According to ωB97M-V/SMD//B3LYP-D4 with no outer waters, [Ce(O2)(H2O)6]²⁺(aq) (distorted dodecahedral, singlet, ligand bound by 2 O; ligand, in any protonation state: peroxide) (remark: a structure keeps a stray imaginary mode) has an intrinsic atomic orbital (IAO) charge of the Ce atom of 1.44 e, a total IAO charge on coordinated O2 of -0.64 e, a mean net charge per inner-sphere water molecule in the intrinsic atomic orbital basis of 0.20 e and a maximum hydrogen IAO charge of 0.436 e.
According to ωB97M-V/SMD//B3LYP-D4 with no outer waters, [Ce(HO2)2(H2O)5]⁺(aq) (distorted tricapped trigonal prismatic, doublet, ligand bound by 2 O and 2 OH, protonated at coordinated O ×2; ligand, in any protonation state: peroxide) has an intrinsic atomic orbital (IAO) charge of the Ce atom of 1.33 e, an average IAO charge per HO2 ligand of -0.53 e, a mean net charge per inner-sphere water molecule in the intrinsic atomic orbital basis of 0.15 e, a maximum hydrogen IAO charge of 0.428 e and a spin population on Ce of 1.01.
According to ωB97M-V/SMD//B3LYP-D4 with no outer waters, the [Ce(C3H2O4)(OH)(H2O)6] species in an aqueous medium (dodecahedral, doublet, ligand bound by 1 carboxyl O; ligand, in any protonation state: malonate) has an intrinsic atomic orbital (IAO) charge of the Ce atom of 1.38 e, an intrinsic atomic orbital charge on the malonate ligand of -1.49 e, a mean net charge per inner-sphere water molecule in the intrinsic atomic orbital basis of 0.11 e, an intrinsic atomic orbital (IAO) charge of the hydroxo ligand of -0.53 e, a maximum hydrogen IAO charge of 0.426 e and a spin population on Ce of 1.01.
According to ωB97M-V/SMD//B3LYP-D4 with no outer waters, aqueous [Ce(C2H3O2)2(H2O)6]⁺ (capped square antiprismatic, doublet, ligand bound by 3 carboxyl O; ligand, in any protonation state: acetate) has an intrinsic atomic orbital (IAO) charge of the Ce atom of 1.43 e, a mean intrinsic atomic orbital charge per acetate ligand of -0.62 e, a mean net charge per inner-sphere water molecule in the intrinsic atomic orbital basis of 0.13 e, a maximum hydrogen IAO charge of 0.427 e and a spin population on Ce of 1.01.